{"formula": "β-Ga2O3 (C2/m) with W on 2.5% of the Ga sites (9.5×10²⁰ cm⁻³)", "case": "periodic array of neutral dopants, site beside 6 O, at the undoped r2SCAN lattice, no spin-orbit coupling", "xc": "r²SCAN", "remark": "not checked against measurements; dopant states pin the Fermi level, so the carrier count is an estimate", "mean energy of the majority-spin W d level in the conduction band (above the valence band edge) [eV]": 3.40, "bottom of the majority-spin W d level in the conduction band (above the valence band edge) [eV]": 3.36, "top of the majority-spin W d level in the conduction band (above the valence band edge) [eV]": 3.45, "filling of the majority-spin W d level in the conduction band [%]": 96, "share on W of the majority-spin W d level in the conduction band [%]": 77}